[LDA] L21 CrCo2Al, +1% biaxial strain parallel to (001): DOS near EF (about ±0.2 eV) = 1.084 states/eV per atom, mean Fermi speed = 1.172 10⁵ m/s, degree of spin polarisation around EF = 96.92 %, maximum local spin moment = 1.400 Bohr magnetons
[vdW-DF-cx] D019 Ti3In (P63/mmc): DOS near EF (about ±0.2 eV) = 0.954 states/eV per atom
[r2SCAN+SOC] hexagonal Hf4AuGeC2 (P-6m2, hexagonal) (remark: doubtful: the average over energy may be far from the value at the Fermi level itself, and can even change the other way): DOS near EF (about ±0.2 eV) = 0.426 states/eV per atom
[r2SCAN] cubic NbTi2 (Fd-3m, cubic), lattice fixed to that of NbV2: DOS near EF (about ±0.2 eV) = 1.798 states/eV per atom, direction-averaged Drude plasma frequency = 3.495 eV, direction-averaged ρλ = 9.052 10⁻¹⁶ Ω m²